AuSiTe (space group Pnma, no. 62); r2SCAN+rVV10; nearest-neighbour Au–Si distance: 2.40 angstrom; nearest-neighbour Si–Te distance: 2.52 angstrom
Ba3InPd3 (space group Cmcm, no. 63); r2SCAN meta-GGA; nearest-neighbour Pd–In distance: 2.76 angstrom; first-neighbor distance r(Pd–Pd): 2.89 angstrom; nearest-neighbour Ba–Pd distance: 3.19 angstrom
CrFe5Al6 (space group Cmmm); r2SCAN meta-GGA; nearest-neighbour Fe–Al distance: 2.59 angstrom; nearest-neighbour Cr–Al distance: 2.62 angstrom
spinel CrCuS4Ti (space group Imma, no. 74); r2SCAN meta-GGA; nearest-neighbour Cu–S distance: 2.26 angstrom; nearest-neighbour Cr–S distance: 2.41 angstrom; nearest-neighbour Ti–S distance: 2.43 angstrom
La2MgRh2 (space group Immm, no. 71); r2SCAN meta-GGA; nearest-neighbour Mg–Rh distance: 2.70 angstrom; nearest-neighbour La–Rh distance: 3.05 angstrom
CrGe2Hf2 (space group P4/mbm, no. 127); r2SCAN meta-GGA; first-neighbor distance r(Ge–Ge): 2.56 angstrom; nearest-neighbour Cr–Ge distance: 2.58 angstrom; nearest-neighbour Hf–Ge distance: 2.68 angstrom
Ac3Co2NaO9 (space group P321, no. 150); r2SCAN+U; nearest-neighbour Co–O distance: 1.81 angstrom; nearest-neighbour Na–O distance: 2.14 angstrom; nearest-neighbour Ac–O distance: 2.74 angstrom
antiperovskite CInY3; r2SCAN meta-GGA; nearest-neighbour Y–C distance: 2.46 angstrom; nearest-neighbour Y–In distance: 3.48 angstrom